crystal & space group & case & theory & electron affinity χ [eV] \\
\hline
CaGaI$_{3}$ (110) surface & C2/m & 19.4-Å-thick slab & r2SCAN & 2.67 \\
Ag6TeO6 & R-3 & (11-20) surface, 10.3 Å film & HSE03 & 4.45 \\
AgInZrTe$_{3}$ (010) surface & P2$_{1}$/m & 10.2-Å-thick slab & r2SCAN & 4.72 \\
Ge (100) surface & P4$_{2}$/mnm & 11.2 Å layer with hydrogen surface passivation & LDA & 3.54 \\
Hf$_{2}$ZrSnS$_{8}$ & C2/m & two-dimensional (2D) nanosheet, 3L & rVV10 & 5.84 \\
LiAuS2 & C2/m & (110) surface, 12.6 Å film & SCAN & 4.72 \\
RhPoBr & C2/m & two-dimensional (2D) nanosheet, 3L & r2SCAN+D3(BJ) & 4.13 \\
K$_{2}$NaNbO$_{4}$ (100) surface & I$\bar{4}$ & 5.7-Å-thick slab & HSE06 & 0.70 \\